crystal	space group	system	method	remark	result
monoclinic (P21/c) ZrO2 with Sr on 6.25% of the cation sites and W on 6.25% of the cation sites	-	stress-free, one quasi-random Zr28Sr2W2O64 cell	LDA	not checked against measurements	total energy difference with respect to the polar Pca2_1 polymorph -21.5 meV per formula unit
(0001) facet of hexagonal wurtzite ZnO hydroxylated to 5.6 bridging OH sites per nm²	-	band of the O-H stretch of OH bonded to Zn (one mode per cell) at the reacting site after the step O-H* + HfCl4 → O-HfCl3* + HCl, 1.1 nm² per periodic cell	rev-vdW-DF2	not checked against measurements; the slab has an unscreened polarization field; the product may have lower forms	infrared intensity I⊥ (per cell, field perpendicular to the surface plane) 2.6 km/mol
β-Si3N4	P63/m	B on Si's site next to Si on N's site, charge +1, spin 1/2, on the N site with 3 Si at a mean 1.73 Å, about C1 symmetry, nucleus: Si with 3 N at 1.71 to 1.72 Å and 1 Si at 2.21 Å, 2.21 Å from the atom with the most spin	DD-PBE0 on HSE06 geometries	-	site spin magnetisation (Voronoi-cell integration) 0.030 electrons
HfN	Fm3̄m	vacancy-mediated migration of La, substituting for Hf, as a complex with a vacant Hf site	r2SCAN	not checked against measurements	solute–vacancy binding energy (positive = attractive) 0.04 eV